Calculated properties

Q: What does rev-vdW-DF2 give for the step TiCl₂* + H* → TiCl* + HCl* on the Al-terminated γ-TiAl(110) surface (remark: this method missed its lab check)?
A: The activation barrier from the separately adsorbed reactants is 2.45 eV.

Task: estimate the RPBE//rev-vdW-DF2 result for the surface step CH₃C(CH₃)O* + O* → CH₃C(CH₂)O* + OH* on the (110) face of molybdenum.
Answer: activation barrier from the separately adsorbed reactants 1.42 eV

Q: What does r²SCAN+rVV10//rev-vdW-DF2 give for the reaction hfac* + O* → CF3C(O)CC(CF3)O* + OH* on Ru(0001) (hfac: hexafluoroacetylacetonate) (remark: the same calculation in rev-vdW-DF2 missed its lab check; a much lower path may exist)?
A: The activation barrier from the separately adsorbed reactants is 2.13 eV.

Task: estimate the RPBE//rev-vdW-DF2 result for the reaction Rh(hfac)(CO)2* + O* → Rh(CF3C(O)CC(CF3)O)(CO)2* + OH* on Rh(111) (hfac: hexafluoroacetylacetonate).
Answer: activation barrier from the separately adsorbed reactants 1.77 eV

Q: What does RPBE//rev-vdW-DF2 give for the surface step CH₂C(O)O* + O* → CHC(O)O* + OH* on the (211) face of iridium?
A: The activation barrier from the separately adsorbed reactants is 1.88 eV.